Calculated properties

Q: What does r2SCAN+rVV10 give for Li2Sn2Te3 (space group #166)?
A: The theoretical density is 5.30 g/cm3, the energy above the convex hull of competing phases is 42 meV/atom and the cohesive energy is 3.13 eV/atom.

Task: estimate the r2SCAN+D4 result for La2HPO2 (space group #44).
Answer: net spin moment 0.00 μ_B/atom

Q: What does DFT (r2SCAN) give for ZnGa2GeN4 (space group #121) (temperature: 300, grain: 20)?
A: The c-axis lattice thermal conductivity at 300 K from the Boltzmann transport equation with r2SCAN is 91.95 W m⁻¹ K⁻¹.

Q: What does a thermal average over PBEsol's bands (fitted to HSE06's, with spin-orbit coupling) give for GeSi7C8 (space group Pmm2) (carriers: holes) (remark: not converged)?
A: The hole conductivity effective mass (HSE06 bands) is 0.691 mₑ.

Task: estimate the hybrid DFT (HSE06) result for LiVRuSi (space group #129) (remark: without scattering by electrons).
Answer: BTE-calculated a-axis lattice thermal conductivity κL at T = 300 K at the HSE06 level 21.80 W m⁻¹ K⁻¹, lattice thermal conductivity along the b axis at 300 K from the Boltzmann transport equation with HSE06 21.80 W m⁻¹ K⁻¹, HSE06 lattice thermal conductivity κ_lat in the c direction at 300 K from the phonon Boltzmann equation 4.46 W m⁻¹ K⁻¹, average isotopically pure lattice thermal conductivity at 300 K (BTE, HSE06) 17.29 W m⁻¹ K⁻¹ and lattice thermal conductivity (LTC) along the highest-LTC direction, HSE06-BTE, 300 K 21.80 W m⁻¹ K⁻¹

Q: What does r2SCAN+rVV10 give for CsTl3Sn4S6 (space group P21) (temperature: 300)?
A: The lattice contribution to the thermal conductivity at 300 K, maximized over direction (Boltzmann equation, r2SCAN functional) is 0.55 W m⁻¹ K⁻¹, the direction-averaged phonon thermal conductivity of the isotopically pure crystal at 300 K from the Boltzmann transport equation with r2SCAN is 0.38 W m⁻¹ K⁻¹, the fractional four-phonon contribution to the inverse lifetime of heat-carrying phonons at 300 K from Boltzmann transport theory at the r2SCAN level is 14.7 %, the phonon mean free path at 50% cumulative lattice thermal conductivity at 300 K (BTE, r2SCAN) is 8.4 nm, the r2SCAN phonon thermal conductivity in the a direction at 300 K from Boltzmann transport theory is 0.33 W m⁻¹ K⁻¹ and the lattice contribution to the thermal conductivity along b at 300 K (Boltzmann transport, r2SCAN meta-GGA) is 0.28 W m⁻¹ K⁻¹.

Task: estimate the DFT (r2SCAN) result for Cd2Hf2(CN2)3N2 (space group R-3m).
Answer: theoretical density 6.35 g/cm3, energy above the convex hull of competing phases -3 meV/atom and cohesive energy 5.69 eV/atom

Q: What does phonons alone in r2SCAN, at 300 K give for LiPtAl2 (space group #225)?
A: The r2SCAN electron mean free path at 300 K is 18.8 nm.